Calculated properties

compound	system	functional	remark	result
α-quartz SiO2(0001) carrying 9.7 geminal silanols per nm² of surface	reaction O-H* + AlMe3 → O-AlMe2* + CH4 (first ligand exchange), surface supercell of 1.44 nm²	r²SCAN+rVV10	-	zero-point energy correction to the activation energy from the adsorbed state -0.09 eV; zero-point energy correction to the transition-state energy relative to the separated reactants -0.03 eV; zero-point energy correction to the adsorption energy before reaction 0.07 eV; zero-point correction to ΔE_rxn, from the separated reactants to the separated products 0.02 eV
H-terminated Si(100)-(2×1) with one H per dimer atom	reaction Si-H* + Ta(NtBu)(NEt2)3 → Si-Ta(NtBu)(NEt2)2* + HNEt2 (ligand exchange on a hydrogen-ended surface), simulation cell of area 1.18 nm²	r²SCAN+rVV10	crowded by its periodic images	zero-point energy correction to the activation barrier from the adsorbed state -0.04 eV; zero-point energy correction to the transition-state energy relative to the separated reactants -0.05 eV
(2×1)-reconstructed Si0.5Ge0.5(100) surface with each dimer atom terminated by one chlorine atom	etch step (*Ge)SiCl3 + *Ge-Cl → *Ge + *Ge + SiCl4(g) (SiCl4 leaving, with a neighbour's Cl; once the site has reacted with 2 Cl2), at the Si that starts bonded to Cl at 2.07, Cl at 2.07, Cl at 2.08, Cl at 2.68 and Ge at 2.55 Å, whose 2.55 Å bond breaks, 1.22 nm² cell	r²SCAN+rVV10	includes the strain of a crowded layer; one random arrangement of the alloy	zero-point contribution to the activation barrier -0.01 eV
diamond(100)-(2×1), with one H on each dimer atom	etch step (*C)2(*CH)CH + HF(g) → (*C)2CHF + *CH2 (HF breaking the C-C dimer bond), 1.01 nm² cell	r²SCAN+rVV10	-	ZPE correction to the activation energy from the adsorbed state -0.05 eV; ZPE correction to the transition-state energy relative to the separated reactants -0.02 eV; ZPE correction to the reactant adsorption energy 0.03 eV; ΔZPE_rxn (separated reactants → product) 0.21 eV
bare anatase TiO2(001)	etch step CF4(g) → CF3 (on 1 O and 1 Ti) + F (on 1 Ti), with the surface's Ti-O parted (CF4 breaking its C-F bond), 1.28 nm² cell	r²SCAN+rVV10	the saddle covers only a later part of the step; the surface is metastable, as it has a lower form	zero-point correction to the activation barrier from the adsorbed state -0.02 eV; zero-point energy correction to the transition-state energy, relative to the separated reactants 0.00 eV